Rb2Se2O5 (space group P1), (100) surface; r2SCAN; E_surf 0.14 J/m²
RuBe2Zn (space group No. 123), (001) facet; r2SCAN; E_surf 2.20 J/m²
KDyZnO3 (space group Cmcm), (010) surface; r2SCAN; E_surf 0.34 J/m²
SrMo2O4(AsO4)2 (space group P21/c); HSE06; total magnetic moment per atom 0.00 μB/atom